According to BEEF-vdW, the (110) surface of Ti5Co3Al2 in P4/mmm (4.0 Å film) has a density of states within about 0.2 eV of the Fermi level of 0.938 states/eV per atom, a spin polarisation near the Fermi level of -2.19 % and a largest spin moment on one atom of 0.701 μB.

At the r2SCAN meta-GGA level, tetragonal intermetallic BaMg2Ag4 in I4/mmm shows a lattice constant a of 7.351 Å and a lattice constant c of 5.802 Å.

At the HSE06 hybrid DFT level, a neutral P vacancy (site 3 of 3) in In7NP6 in Imm2 (28-atom cell) shows a calculated widest gap near the Fermi level of 0.258 eV and a calculated gap between filled and empty levels of 0.000 eV.

According to r2SCAN meta-GGA, a neutral Ti_{Al} center in tetragonal intermetallic Ti2ZnAl in P4/mmm (32-atom supercell) has a mean outward shift of the defect site's first shell of neighbours of -0.004 Å and a largest shift of a host atom of 0.034 Å.